First-principles data

1. ordered Si0.5Ge2.5N4 [No. 9]: HSE06@PBE calculated electronic band gap 4.21 eV